Computed values

r2SCAN on HSE06 geometries run on InGaZnO4 (P2/m), Mg on Zn's site next to W on In's site, Ga and Zn ordered in rows, charge +2, spin 1/2, on the In site with 6 O at a mean 2.19 Å, about C1 symmetry, nucleus: In with 6 O at 2.13 to 2.29 Å, 3.35 Å from the atom with the most spin, mean of 2 alike (remark: sensitive to the k-mesh; the isotropic part lacks core polarization) finished: isotropic ¹¹⁵In hyperfine coupling a = 472 MHz, axial ¹¹⁵In hyperfine coupling b (A∥ = a + 2b) = 5.15 MHz
PBEsol on HSE06 geometries run on diamond cubic Si (Fd-3m), In on Si's site next to interstitial Cr, charge 0, spin 5/2, about C3v symmetry, nucleus: In with 4 Si at 2.45 to 2.60 Å and 1 Cr at 2.64 Å, part of the defect, 2.64 Å from the atom with the most spin (remark: rough, as it's sensitive to the k-mesh; the isotropic part lacks core polarization) finished: isotropic ¹¹⁵In hyperfine coupling a = -5.77 MHz, axial ¹¹⁵In hyperfine coupling b (A∥ = a + 2b) = -4.06 MHz
DD-PBE0 on HSE06 geometries run on bixbyite indium oxide (#206), pair made of a N-on-O substitution and a Zn-on-In substitution, charge +3, spin 1/2, on the In site with 6 O at a mean 2.19 Å, about C1 symmetry, nucleus: In with 6 O at 2.12 to 2.31 Å, 3.39 Å from the atom with the most spin (remark: the isotropic part lacks core polarization) finished: isotropic ¹¹⁵In hyperfine coupling a = 44.0 MHz, axial ¹¹⁵In hyperfine coupling b (A∥ = a + 2b) = 4.89 MHz
DD-PBE0 on HSE06 geometries run on zinc-blende InP (F-43m), C on P's site next to a vacancy of P, charge +1, spin 1/2, about Cs symmetry, nucleus: In with 3 P at 2.53 to 2.54 Å, with the most spin (remark: this charge is never the stable one; the isotropic part lacks core polarization) finished: isotropic ¹¹⁵In hyperfine coupling a = 531 MHz, axial ¹¹⁵In hyperfine coupling b (A∥ = a + 2b) = 71.6 MHz